## TiN(100) (clean surface), reaction 2 SiC4H11O3* → SiC4H12O3* + C4H9 + SiHO3* at a full inhibitor layer of butyltrihydroxysilane (bound by Si(nBu)(OH)3 → SiC4H11O3* + ½ H2; 5.6 per nm²), 1.78 nm² of surface per supercell
rev-vdW-DF2//r2SCAN+rVV10 results
remark: r2SCAN+rVV10 missed its lab check on layers' densities and losses; other bonds change too
energy barrier: 3.18 eV